DFT results

crystal, system, theory, remark, avg. ∠M–X–M (X = anion linking MX₆ octahedra) [°], maximum deviation of the cell angles from 90° [°]
RP-phase Ca5Zr4O13, "unstressed polar Cmc2₁ phase, ideal Ruddlesden-Popper axes with a ≤ b", DFT-PBEsol, not checked against measurements, 145.2, 1.8
"CaTiO3 (perovskite, 8 f.u.) with Na-for-Ca substitution (×2) and O vacancy (×1)", "lowest-energy configuration found, zero stress, space group P1, pseudocubic axes with a ≤ b ≤ c", DFT (LDA), not checked against measurements; the perovskite cell's tilts and polarity may come from its cation order, 154.2, 1.2